La2Ir4InGe3 [P-4m2] was studied in r2SCAN (remark: metallic, and in good metals electrons carry most of the heat), where its B/G equals 3.35, its speed of sound (longitudinal) equals 4.26 km/s, its shear sound velocity equals 1.97 km/s, its average speed of sound equals 2.22 km/s, its Debye temperature T<sub>D</sub> equals 246 K and its glass limit of κ<sub>lat</sub> equals 0.63 W/m·K.
Y2PdSi3 [P6/mmm] was studied in r2SCAN (remark: metallic, and in good metals electrons carry most of the heat), where its B/G equals 1.57, its speed of sound (longitudinal) equals 6.21 km/s, its shear sound velocity equals 3.64 km/s, its average speed of sound equals 4.04 km/s, its Debye temperature T<sub>D</sub> equals 447 K and its glass limit of κ<sub>lat</sub> equals 1.0 W/m·K.
Bi2Hg3S2Cl8 [C2/m] was studied in r2SCAN+rVV10, where its B/G equals 2.80, its speed of sound (longitudinal) equals 2.91 km/s, its shear sound velocity equals 1.43 km/s, its average speed of sound equals 1.60 km/s, its Debye temperature T<sub>D</sub> equals 160 K and its glass limit of κ<sub>lat</sub> equals 0.36 W/m·K.
Tb4Co3Ga16 [P4/mmm] was studied in r2SCAN (remark: metallic, and in good metals electrons carry most of the heat), where its B/G equals 1.46, its speed of sound (longitudinal) equals 4.80 km/s, its shear sound velocity equals 2.87 km/s, its average speed of sound equals 3.18 km/s, its Debye temperature T<sub>D</sub> equals 367 K and its glass limit of κ<sub>lat</sub> equals 0.88 W/m·K.
Within r2SCAN, Sc<sub>6</sub>CO<sub>3</sub>N<sub>2</sub> [No. 12] (remark: metallic, and in good metals electrons carry most of the heat) is found to have a B/G of 1.35, a speed of sound (longitudinal) of 9.36 km/s, a shear sound velocity of 5.71 km/s, an average speed of sound of 6.31 km/s, a Debye temperature T<sub>D</sub> of 834 K and a glass limit of κ<sub>lat</sub> of 2.3 W/m·K.
Within r2SCAN, Y<sub>2</sub>Pt<sub>9</sub>Ga [No. 123] (remark: metallic, and in good metals electrons carry most of the heat) is found to have a B/G of 2.93, a speed of sound (longitudinal) of 4.16 km/s, a shear sound velocity of 2.01 km/s, an average speed of sound of 2.26 km/s, a Debye temperature T<sub>D</sub> of 265 K and a glass limit of κ<sub>lat</sub> of 0.70 W/m·K.
Cr<sub>2</sub>Ti<sub>2</sub>O<sub>7</sub> [No. 12] was studied in r2SCAN+U, where its B/G equals 2.70, its speed of sound (longitudinal) equals 7.81 km/s, its shear sound velocity equals 3.89 km/s, its average speed of sound equals 4.36 km/s, its Debye temperature T<sub>D</sub> equals 566 K and its glass limit of κ<sub>lat</sub> equals 1.6 W/m·K.
Hf<sub>4</sub>Fe<sub>3</sub>Zn [No. 123] was studied in r2SCAN (remark: metallic, and in good metals electrons carry most of the heat), where its B/G equals 1.99, its speed of sound (longitudinal) equals 4.35 km/s, its shear sound velocity equals 2.38 km/s, its average speed of sound equals 2.66 km/s, its Debye temperature T<sub>D</sub> equals 313 K and its glass limit of κ<sub>lat</sub> equals 0.79 W/m·K.
Within r2SCAN, Ag<sub>2</sub>Cr<sub>2</sub>GeS<sub>6</sub> [No. 12] is found to have a B/G of 2.46, a speed of sound (longitudinal) of 3.87 km/s, a shear sound velocity of 1.99 km/s, an average speed of sound of 2.23 km/s, a Debye temperature T<sub>D</sub> of 241 K and a glass limit of κ<sub>lat</sub> of 0.58 W/m·K.
Within r2SCAN, Zr<sub>4</sub>Co<sub>3</sub>Ir [No. 47] (remark: metallic, and in good metals electrons carry most of the heat) is found to have a B/G of 2.35, a speed of sound (longitudinal) of 5.13 km/s, a shear sound velocity of 2.68 km/s, an average speed of sound of 2.99 km/s, a Debye temperature T<sub>D</sub> of 347 K and a glass limit of κ<sub>lat</sub> of 0.88 W/m·K.
Within r2SCAN+rVV10, VOTe [Pmmn] (remark: metallic, and in good metals electrons carry most of the heat) is found to have a B/G of 1.90, a speed of sound (longitudinal) of 3.86 km/s, a shear sound velocity of 2.15 km/s, an average speed of sound of 2.39 km/s, a Debye temperature T<sub>D</sub> of 274 K and a glass limit of κ<sub>lat</sub> of 0.67 W/m·K.
Ca<sub>2</sub>RuRh<sub>3</sub>Si<sub>4</sub> [No. 115] was studied in r2SCAN (remark: metallic, and in good metals electrons carry most of the heat), where its B/G equals 1.61, its speed of sound (longitudinal) equals 6.26 km/s, its shear sound velocity equals 3.65 km/s, its average speed of sound equals 4.05 km/s, its Debye temperature T<sub>D</sub> equals 471 K and its glass limit of κ<sub>lat</sub> equals 1.2 W/m·K.
Y<sub>2</sub>Rh<sub>2</sub>Bi [No. 127] was studied in r2SCAN (remark: metallic, and in good metals electrons carry most of the heat), where its B/G equals 3.14, its speed of sound (longitudinal) equals 4.01 km/s, its shear sound velocity equals 1.90 km/s, its average speed of sound equals 2.13 km/s, its Debye temperature T<sub>D</sub> equals 228 K and its glass limit of κ<sub>lat</sub> equals 0.56 W/m·K.
Sc<sub>2</sub>Co<sub>2</sub>Ge [No. 71] was studied in r2SCAN (remark: metallic, and in good metals electrons carry most of the heat), where its B/G equals 2.15, its speed of sound (longitudinal) equals 5.69 km/s, its shear sound velocity equals 3.05 km/s, its average speed of sound equals 3.40 km/s, its Debye temperature T<sub>D</sub> equals 404 K and its glass limit of κ<sub>lat</sub> equals 1.0 W/m·K.
Y<sub>3</sub>PdIn<sub>3</sub>Ge<sub>2</sub> [No. 189] was studied in r2SCAN (remark: metallic, and in good metals electrons carry most of the heat), where its B/G equals 2.13, its speed of sound (longitudinal) equals 4.31 km/s, its shear sound velocity equals 2.32 km/s, its average speed of sound equals 2.59 km/s, its Debye temperature T<sub>D</sub> equals 274 K and its glass limit of κ<sub>lat</sub> equals 0.63 W/m·K.
Within r2SCAN, CrSn2Se4 [Pbam] (remark: metallic, and in good metals electrons carry most of the heat) is found to have a B/G of 1.78, a speed of sound (longitudinal) of 2.45 km/s, a shear sound velocity of 1.39 km/s, an average speed of sound of 1.55 km/s, a Debye temperature T<sub>D</sub> of 156 K and a glass limit of κ<sub>lat</sub> of 0.34 W/m·K.